Compound & System & Theory & Remark & Infrared band strength per cell, summed over the two in-plane axes [km/mol] \\
\hline
α-cristobalite SiO$_2$(101) with a single-silanol density of 4.9 nm⁻² & band of the Si-O stretch of OH bonded to Si (mixed with the bend of OH bonded to Si; motion of the slab's own bonds; the higher in wavenumber of 2 such; 2 modes per cell) at the reacting site before the step O-H* + Hf(MeCp)2Me(OMe) → O-Hf(MeCp)2Me* + MeOH, 1.6 nm² cell & DFT (PBEsol) & not checked against measurements; rough, from few k-points & 140 \\